DFT results

alpha-gallium mononitride, V<sub>N</sub> center, charge +2, spin 1/2, about C3v symmetry, nucleus: Ga with 4 N at 1.94 to 1.95 Å, 3.25 Å from the atom with the most spin / r2SCAN on HSE06 geometries (remark: this charge is never the stable one; rough, as it's sensitive to the k-mesh; the isotropic part lacks core polarization; in a test radical the isotropic part was over 25% off the all-electron value) / isotropic ⁶⁹Ga hyperfine coupling a: 24.8 MHz / axial ⁶⁹Ga hyperfine coupling b (A∥ = a + 2b): 0.86 MHz
monoclinic gallia, V<sub>O</sub>–C<sub>O</sub> center, charge +1, spin 1/2, on the O site with 3 Ga at a mean 1.91 Å and the O site with 4 Ga at a mean 2.01 Å, about Cs symmetry, nucleus: Ga with 4 O at 1.84 to 1.88 Å, 3.17 Å from the atom with the most spin / DD-PBE0 on HSE06 geometries (remark: this charge is never the stable one; the isotropic part lacks core polarization) / isotropic ⁶⁹Ga hyperfine coupling a: -12.3 MHz / axial ⁶⁹Ga hyperfine coupling b (A∥ = a + 2b): 0.45 MHz